Calculated properties

Te3MoO12 (Pmm2) was studied in r2SCAN meta-GGA, where its energy of formation equals -1.08 eV/atom.

Within DFT-LDA, InGaAlN3 (P3m1) is found to have a mean electron mass of 0.26 m_e.

Within DFT (PBEsol), orthorhombic HfVSi$_2$ (Pmmm) is found to have a volume of 14.8 Å³/atom.

Within DFT-LDA, calcite-type indium orthoborate (R$\bar{3}$c) is found to have an elastic constant C33 of 187.5 GPa, an elastic constant C44 of 72.89 GPa, a Poisson's ratio (Hill average) of 0.317, a longitudinal speed of sound in a polycrystal of 7.021 km/s, a transverse speed of sound in a polycrystal of 3.638 km/s and an elastic Debye temperature of 558.0 K.

cubic RuNi$_2$Si (Fm$\bar{3}$m) was studied in MACE-MPA-0 (machine-learned potential), where its volume equals 11.9 Å³/atom.

trigonal In$_2$Ga$_2$Se$_3$Te (P3m1) ((0001)-plane biaxial strain: +0.5%) was studied in PBE+D3(BJ), where its energy relative to the unstrained cell equals 0.291 meV/atom and its mean in-plane stress, positive in tension equals 0.397 GPa.

SnO2 (P21/c) (on the lattice of ZrO2) was studied in DFT (PBE), where its mean distance to the nearest neighbour equals 2.076 Å and its mean distance from the Sn site to its 7 nearest neighbours equals 2.180 Å.

Pb2TiZrO6 (Fm-3m) was studied in r2SCAN meta-GGA, where its density equals 8.159 g/cm³, its mean distance to the nearest neighbour equals 2.152 Å, its lattice constant a equals 8.086 Å and its mean distance from the Ti site to its 6 nearest neighbours equals 1.960 Å.

rhombohedral Ag$_3$Ni$_3$CrO$_8$ (R$\bar{3}$m) was studied in r2SCAN meta-GGA, where its largest spin moment on one atom equals 2.670 μB.

monoclinic HZO (Pc) ((010)-plane biaxial strain: +0.75%) was studied in DFT (PBE), where its mean electron mass equals 1.99 m_e.

hexagonal CsVBr$_3$ (P6$_3$/mmc) (biaxially strained by +4.5% in the (10$\bar{1}$0) plane, cell otherwise fixed) was studied in RPBE (remark: not the ground state), where its net moment equals 0.60 μB/atom.

B2 AlPd (Pm$\bar{3}$m) (ε_[110] = +0.8%, uniaxial) was studied in DFT (PBEsol), where its density equals 7.846 g/cm³, its mean distance to the nearest neighbour equals 2.631 Å, its shortest distance from Pd to its first shell of neighbours equals 2.631 Å, its longest distance from Pd to its first shell of neighbours equals 2.644 Å and its mean transverse strain equals -0.280 %. In experiments on unstrained AlPd (cubic, Pm-3m), the density is 7.812 g/cm³ (phase stable above 1128 K, X-ray).